Crystal & Symmetry & Theory & Thermal pressure coefficient along the a axis at 300 K [MPa/K] & Thermal pressure coefficient along the b axis at 300 K [MPa/K] & ∂P$_c$/∂T at constant strain at 300 K [MPa/K] \\
\hline
In3Te4 & R-3m & r2SCAN+rVV10 & 2.2 & 2.2 & 1.6 \\
orthorhombic perovskite bismuth indate & Pna2$_1$ & r2SCAN & 3.0 & 3.8 & 2.4 \\
greenockite (cadmium sulfide) & - & r2SCAN+rVV10 & 0.55 & 0.55 & 0.51 \\
Mo2C & P-31m & r2SCAN & 4.9 & 4.9 & 5.4 \\